First-principles data

- parallel bilayer of GaSe-type AlS on GaS in AbbA CaaC stacking, bottom-up stacking notation, uppercase anions, strained into a commensurate 1×1 cell: DFT-LDA (remark: not checked against measurements) energy relative to AbbA BccB stacking -0.68 meV per unit cell, interlayer spacing between the facing atomic planes 3.045 Å, electrostatic potential step (vacuum above minus below) 42.9 mV, interlayer shear mode of rigid layers 19.0 cm-1, interlayer breathing mode of rigid layers 34.3 cm-1
- bilayer of GaSe-type In2SSe (Se-In-In-S from the bottom) on GaSe-type In2SSe (S-In-In-Se from the bottom) with its upper layer shifted 5/12 of the cell's long diagonal from AbbA AbbA stacking, sites lettered from the bottom, anions in capitals, AbbA BccB is at 1/3: r²SCAN+rVV10 (remark: not checked against measurements) energy relative to AbbA BccB stacking 9.48 meV per unit cell, interlayer spacing between the facing atomic planes 3.223 Å, electrostatic potential step (vacuum above minus below) -3.6 mV
- bilayer of GaSe-type GaInTe2 (Te-In-Ga-Te from the bottom) on GaSe-type GaInTe2 (Te-Ga-In-Te from the bottom) in AbbA AbbA stacking, anion positions in capital letters, lowest atomic plane first: rev-vdW-DF2 (remark: not checked against measurements; sensitive to the choice of valence shells) energy relative to AbbA BccB stacking 94.10 meV per unit cell, interlayer spacing between the facing atomic planes 4.105 Å